First-principles data

* ZnCdMg30O32(100) surface in P4/mmm, top layer Mg6CdZnO8, then Mg8O8, from the bulk band edges: HSE electron affinity 0.04 eV
* Ti6O2N(10-11) surface in P-31m, top layer Ti, then Ti: r²SCAN work function 3.37 eV
* elemental silicon, substitutional Zn impurity adjacent to interstitial Si: r²SCAN (remark: Zn_Si–Si_i(+2) has rearranged away from the named sites; Zn_Si–Si_i(+1) has rearranged away from the named sites) transition level above valence band (+2/+1) 0.02 eV
* Ba3CaSi2 in Ibam, (010) surface, ending in Ba over Si, from the bulk band edges: r²SCAN ionization energy 1.82 eV
* RbAlN4H8 in P4/n: HSE computed layer band gap 4.23 eV
* Rh2ErSi2(103) surface in I4/mmm, top layer Rh, then Si: r²SCAN surface energy 1.77 J/m2
* IrSrBa2 in Cmmm: r2SCAN+rVV10 volume 46.8 Å³/atom
* InAuY2(100) surface in P4/mmm, top layer a half layer of Y, then AuIn: r²SCAN tensile surface stress averaged over directions 0.4 N/m